CuPt-ordered GaP₀.₅As₀.₅ (R3m), silicon incorporated on the gallium sublattice (Si_Ga) (next to 1 As and 3 P), doped with 25% silicon
functional: PBEsol
remark: doubtful
net spin moment of the cell: 0.119 μB
largest spin moment on one atom: 0.019 μB

alpha-AlF₃, silicon incorporated on the aluminum sublattice (Si_Al), 1-in-8 replacement
functional: PBE+D3
net spin moment of the cell: 0.999 μB
largest spin moment on one atom: 0.405 μB

ordered MgSe₀.₂₅S₀.₂₅Te₀.₅ (Pm)
functional: PET-MAD-S 1.6 (machine-learned potential)
shear modulus (Hill average): 14.78 GPa
Young's modulus (Hill average): 39.76 GPa
highest zone-centre vibration of the computed cell: 322.9 cm⁻¹
energy of mixing from Mg2SeTe and Mg2STe in the Pmn21 structure: 1.305 meV/atom
Poisson's ratio (Hill average): 0.345
longitudinal speed of sound in a polycrystal: 4.325 km/s

ordered Al₀.₅In₀.₅GaS₃ (R3), neutral indium-on-gallium antisite (In_Ga) (site 1 of 2), 30-site supercell, all Δμ = 0 relative to the elemental phases
functional: PBE
remark: doubtful: it includes the strain energy of another functional's geometry
formation energy: 0.35 eV

ordered In₀.₄Ga₀.₆P₀.₂As₀.₈ (R3m)
functional: PBEsol
bulk modulus: 65 GPa

zinc-blende GaN (F-43m), (110) surface, 9.5 Å film
functional: r2SCAN
theoretical band gap: 2.10 eV
lab value: bulk GaN (cubic, F-43m): band gap = 3.3 eV

ordered In₀.₅Al₀.₅P₀.₅Sb₀.₅ (P3m1), lead incorporated on the indium sublattice (Pb_In), 1-in-9 replacement
functional: PET-MAD-S 1.6 (machine-learned potential)
substitution energy: 1.08 eV

K1 O1 S1 Y1 (P2/m)
functional: MACE-MPA-0 (machine-learned potential)
elastic Debye temperature: 384.9 K

Ba1 Cu1 O2 (001) surface (Cmcm), slab thickness = 4.0 Å
functional: r2SCAN
mean distance to the nearest neighbour: 2.016 Å
distance between the film's outermost nuclei: 2.397 Å
shortest distance between two atoms: 1.811 Å

ordered Cs₀.₅Rb₀.₅I, (112̄0) surface slab, ~11 Å thick ({110} of the parent cubic lattice)
functional: HSE06
theoretical smallest direct gap: 4.363 eV

ordered GeS₀.₅Se₀.₅, neutral vacant sulfur site (Va_S) in a sheet, calculated in a cell of 32 atoms
functional: PBEsol
height between the outermost atoms: 2.523 Å
mean outward shift of the defect site's first shell of neighbours: -0.347 Å
largest shift of a host atom: 0.468 Å

K1 Nb1 O2 S1 (P4mm)
functional: PW91
theoretical widest gap near the Fermi level: 1.549 eV
theoretical gap between filled and empty levels: 1.549 eV